First-principles data

When the Ru adatom on the mixed Al/Ru-terminated RuAl(211) surface (CsCl structure) (without surface reconstruction) is calculated with PBEsol (remark: the same calculation in r2SCAN missed its lab check on pure metals' adatoms; its lowest form is Ru on Al's site plus Al adatom; this ideal face wouldn't be stable in equilibrium; uses lower magnetic states in which it wasn't relaxed), the hopping barrier along [01-1] is 2.00 eV, the E$_{m}$ along [01-1] (from the lowest metastable state on the path) is 1.09 eV, the energy of the saddle point for diffusion in the [01-1] direction with respect to the unreconstructed defect is 1.04 eV, the barrier height for migration crosswise to [01-1] is 1.90 eV, the barrier height for diffusion across [01-1] (lowest metastable state on the path taken as zero) is 0.98 eV and the E$_{saddle}$ (⊥ [01-1], relative to the unreconstructed defect) is 0.94 eV.

We ran r²SCAN+rVV10 on one NH3 molecule in porous organosilicate glass (SiCOH) with two methyl groups to three Si (modelled as Si27C18O45H54) (at one cell's bottleneck, centred 1.75 Å from the nearest atom of the undisturbed glass, closest contact H to H 2.25 Å) (remark: the glass is a bond-switching model; one of the path's saddles is unconfirmed, so the barrier may be too low) and found that its site-to-site jump distance across the barrier is 4.4 angstrom, its maximum displacement of any glass atom between the initial and final states of the hop is 2.1 angstrom, its energy barrier for that single jump from its higher-energy side at coarser settings is 0.08 eV and its E$_{m}$ of that single hop from its lower-energy site (coarser settings) is 0.16 eV.

When P substituting for Si next to B substituting for Si ($\mathrm{P_{Si}}$–$\mathrm{B_{Si}}$) in alpha-quartz silica (charge +1, spin 1/2, about C1 symmetry, nucleus: B with 4 O at 1.39 to 1.51 Å, part of the defect, 1.47 Å from the atom with the most spin) is calculated with HSE06 (remark: in a test radical the isotropic part was over 25% off the all-electron value), the isotropic component of the boron-11 hyperfine interaction is -18.9 MHz and the b(¹¹B) (A∥ = a + 2b) is -2.45 MHz.

When the Cu_Al defect at the Σ9 (221)[1-10] symmetric tilt GB in CsCl-type NiAl (boundary loaded with 4.06 solute atoms per nm²) is calculated with r2SCAN (remark: a lower structure may exist), the minimum Cu-Ni distance is 2.43 angstrom, the minimum Cu-Al distance is 2.46 angstrom, the Bader charge of the Cu solute is -0.34 e and the Δδ$_{n}$ (normal expansion, relative to clean GB) is -0.13 angstrom.

When a surface Ga atom (bonded to 4 O, and to Cl of the adsorbate; 1.8 Å below the adsorbate-free surface's top heavy atom) beside intact adsorbed SiHCl3 on bare, unpassivated amorphous InGaZnO$_{4}$ (θ = 0.86 nm⁻²) is calculated with r²SCAN+rVV10 (remark: one small patch, and a learned potential made the glass; partly dissociated, with a bond stretched by over 18%; at best metastable, as a reacted form is lower), the shortest Ga–O bond length is 1.81 angstrom, the distance from Ga to its farthest bonded O neighbor is 2.09 angstrom and the surface–adsorbate Ga–Cl bond length is 2.64 angstrom.

When chalcopyrite TlCuSe$_{2}$ (r2SCAN-optimized geometry) is calculated with LAK + Boltzmann transport with a constant relaxation time (remark: the same calculation in r2SCAN missed its lab check on Hall coefficients for a constant mean free path; its Fermi surface is small, so slight doping could change this greatly; it has a gap, or nearly one, in some functional, so may be no metal), the 295 K ordinary Hall coeff. (low field, B along a, − for electrons, + for holes) is -4560 ×10⁻¹⁰ m³/C, the 295 K low-field ordinary Hall coefficient (B along c, electrons negative, holes positive) is -5900 ×10⁻¹⁰ m³/C and the direction-averaged ordinary low-field Hall coefficient R$_{H}$ at 295 K (negative for electrons) is -5000 ×10⁻¹⁰ m³/C.

We ran scalar-relativistic r²SCAN on the yttrium–bismuth neutral-atom pair in isolation (unrestricted formalism, lowest electronic state obtained) and found that its ⟨S²⟩ at 1.4 Å is 2.01, its ⟨S²⟩ at 1.5 Å is 2.01, its ⟨S²⟩ at 1.6 Å is 2.01, its ⟨S²⟩ at 1.8 Å is 0.66, its ⟨S²⟩ at 2 Å is 0.56 and its ⟨S²⟩ at 2.2 Å is 0.05.

When an O atom (bonded to 3 In and 1 Zn at 2.01 to 2.37 Å) in amorphous In-Zn oxide (In:Zn = 2:1) (defect-free, quenched sample 1) is calculated with HSE06 on r²SCAN geometries (remark: such values missed their lab check; a learned potential made the glass), the ¹⁷O NMR quadrupolar coupling parameter C_Q is 1.77 MHz.

When an overlayer of NH$_{2}$ on the N-terminated (10-11) surface of ε-TaN (1.12 nm² of surface per periodic cell) is calculated with optB88-vdW//rev-vdW-DF2 (remark: not checked against measurements; at best metastable in rev-vdW-DF2; a forced packing, past saturation), the adlayer formation energy per adsorbate at 14.3/nm², with gaseous NH$_{3}$ and H$_{2}$ as reference states is -0.33 eV.

When the gas-phase abstraction Ir(EtCp)(chd) + OH → Ir(cyclo[C(CHCH3)CHCHCHCH])(chd) + H2O (chd: 1,3-cyclohexadiene) is calculated with PW6B95-D3(BJ)//ωB97X-D3(BJ) (remark: the same calculation in ωB97M-V missed its lab check on activation energies), the 298 K activation enthalpy for the doublet channel measured from the separated-reactant asymptote is -25.7 kJ mol⁻¹.

We ran CCSD(T)//ωB97X-D3(BJ) on SH⁻ formation via the gas-phase ion-pair process Se(SH) + e → SH⁻ + Se⁺ + e (remark: not checked against measurements) and found that its thermodynamic threshold energy at 0 K is 9.94 eV.

When the polar Pca2₁ phase of ZrO$_{2}$ with 12.5 cat.% Gd and compensating vacancies on 3.12% of O sites (unstressed, one Zr$_{28}$Gd$_{4}$O$_{62}$ special quasi-random structure, single-domain, long axis labelled 1, positive 3 along the polarization relative to the fluorite parent phase) is calculated with r2SCAN (remark: not checked against measurements; a more distorted form of the stress-free polar phase is lower), the elastic stiffness coefficient c11 (Voigt notation) is 321 GPa, the elastic stiffness coefficient c22 (Voigt notation) is 356 GPa, the elastic stiffness coefficient c33 (Voigt notation) is 370 GPa, the elastic stiffness coefficient c23 (Voigt notation) is 131 GPa, the elastic stiffness coefficient c13 (Voigt notation) is 111 GPa and the elastic stiffness coefficient c12 (Voigt notation) is 133 GPa.

When the gas-phase dissociation Ti(NHMe)4⁺ → Ti(NHMe)3⁺ + NHMe is calculated with ωB97M-V//ωB97X-D3(BJ) (remark: not checked against measurements), the energy change on dissociation at 0 K is 2.06 eV.

We ran r²SCAN with HSE06 band edges on O substituting for As ($\mathrm{O_{As}}$) in zincblende gallium arsenide (remark: a charge may not be stable; this method missed its lab check on levels) and found that its ZPL (h⁺ capture at q = 0) is 0.87 eV, its relaxation energy for hole capture in charge state 0 is 0.37 eV, its average phonon energy ⟨ħω⟩ for hole trapping at a defect of charge 0 is 16 meV, its lower limit on the Huang–Rhys factor for hole capture by a center of charge 0 is 23.4, its classical hole capture barrier (q = 0) is 0.17 eV and its PL band width W(300 K) for hole capture by the 0 state is 0.33 eV.

We ran r²SCAN-D4/SMD//B3LYP-D4 on the aqueous cleavage of the Hf-O bond of Hf(OH)3-OZr(OH)3 (a cluster model of doped or mixed HfO2) by OH⁻ (3 further explicit waters, etchant at 1 mol/L, hydrolysis) (remark: this method missed its lab check; the change with temperature is unreliable; the metal has fewer neighbors than in many solids, so may react far more easily than its film; the metal may hold too few waters; ωB97M-V's barriers on metals are below measured ones; forms with a further bridge, which can be much lower, were left out) and found that its common logarithm of the transition-state theory (TST) rate per bond per second in 1 molar etchant at 80 °C is 6.1.

When the gas-phase reaction Hf(CH3O)3Cp + Si(OH)(CH3)(OSiH3)2 → Hf(OSi(CH3)(OSiH3)2)(CH3O)2Cp + CH3OH (second reactant: a molecular model of a silanol beside a methyl; surface modeled: a low-k organosilicate) is calculated with transition-state theory with Eckart tunneling on PBE0-D3(BJ)//ωB97X-D3(BJ) (remark: not checked against measurements; overstated, as the saddle lies below the reactants), the log10 of the high-pressure-limit rate constant (cm³ molecule⁻¹ s⁻¹) at 100 °C is -13.4, the log10 of the high-pressure-limit rate constant (cm³ molecule⁻¹ s⁻¹) at 200 °C is -14.6, the log10 of the high-pressure-limit rate constant (cm³ molecule⁻¹ s⁻¹) at 300 °C is -15.3 and the log10 of the high-pressure-limit rate constant (cm³ molecule⁻¹ s⁻¹) at 400 °C is -15.7.

We ran LAK on r²SCAN geometries on an O atom (bonded to 4 In at 2.13 to 2.31 Å) in glassy In$_{2}$O$_{3}$ (quenched sample no. 4, free of defects) (remark: such values missed their lab check; a learned potential made the glass) and found that its ¹⁷O NMR quadrupolar coupling parameter C_Q is 1.89 MHz.

When the reaction CCTBA → CO* + C11H10Co2O5* (dissociative adsorption) on bare (0001) surface of α-Al$_{2}$O$_{3}$ (cell cross-section 1.37 nm² parallel to the surface) is calculated with rev-vdW-DF2//r²SCAN+rVV10 (remark: not checked against measurements), the ΔE$_{rxn}$ from the separated reactants to the product is 0.17 eV and the reaction energy for the lowest-energy site found, from separated reactants to product is -0.46 eV.

We ran transition-state theory on r²SCAN+rVV10 on a single Ru adatom on a coherently strained Cu bilayer on a substrate of Rh(111) (remark: not checked against measurements; the program warned about an electronic state; the slab's magnetism may be an artefact; the added element's arrangement is assumed; the prefactor is assumed, and may be tenfold off) and found that its atomic exchange rate per path, adatom with surface atom, at 25 °C is 1.5e+06 s⁻¹, its atomic exchange rate per path, adatom with surface atom, at 100 °C is 4.1e+07 s⁻¹, its atomic exchange rate per path, adatom with surface atom, at 250 °C is 1.9e+09 s⁻¹ and its atomic exchange rate per path, adatom with surface atom, at 400 °C is 1.7e+10 s⁻¹.

When substitutional N at the O site in a-InGaZnO with In:Ga:Zn = 4:1:1 (charge 0, with N bonded to In at 2.16 Å, In at 2.18 Å, In at 2.27 Å, In at 2.48 Å) is calculated with r2SCAN (remark: a learned potential made the glass), the AIM charge q(N) of that atom is -1.20 e.

We ran HSE06 on interstitial O in a non-crystalline In-Ga-Zn mixed oxide (In:Ga:Zn = 1:2:1 by moles of metal) (at a site where it rests at charge 0 as a peroxide ion, with O bonded to Ga at 1.93 Å, Zn at 2.11 Å, and O bonded to Ga at 1.93 Å, In at 2.23 Å) (remark: a learned potential made the glass; not checked against measurements, and a related check on crystals missed; the RPA puts such levels lower in energy; one site in one model) and found that its (0/2-) transition level below the conduction band is 1.14 eV.

When a free-standing (111) slab, 1.11 nm thick, of cubic iridium (Fm-3m) (5 layers of atoms, upper face decorated with ordered hydrogen adatoms (7.8 nm⁻²), J ∥ [10-1], T = 300 K) is calculated with PBEsol on rescaled r²SCAN geometries (remark: not checked against measurements), the ballistic Landauer conductance per width is 21.3 G₀/nm, the G$_{ballistic}$/A is 1.49 ×10¹⁵ S/m², the area-normalized ballistic conductance relative to bulk is 0.731, the σ/σ$_{bulk}$ (same constant τ) is 0.521 and the ballistic conductance normalized to the clean-film value in the same crystallographic direction is 0.808.

We ran PBEsol on wurtzite AlN with Mg on 4.17% of the cation sites and O on 4.17% of the anion sites (stress-free, one quasi-random Al46Mg2N46O2 cell, uniform polarization reversal through the layered hexagonal structure) and found that its P$_{sp}$ (half the switching charge along c) is 130.4 μC/cm².

We ran DD-PBE0 on r²SCAN geometries on an extra Bi atom in amorphous SiO2 (charge +2, Fermi level at mid-gap, mean over cells' lowest sites) (remark: not checked against measurements; a learned potential made the glass) and found that its solution energy relative to an isolated Bi atom is 1.17 eV.